Simulation summary

Crystal & Space group & System & Functional & Remark & Quadrupole coupling eQVzz/h of ¹⁷O [MHz] & Net spin on the atom (in its Voronoi cell) [electrons] \\
\hline
HfO2 & Pca21 & F on O's site next to Y on Hf's site, charge +1, spin 1/2, on the O site with 3 Hf at a mean 2.10 Å, about C1 symmetry, nucleus: O with 3 Hf at 2.04 to 2.28 Å, 2.39 Å from the atom with the most spin & r2SCAN on HSE06 geometries & the electron may be partly the host's own & -4.11 & 0.267 \\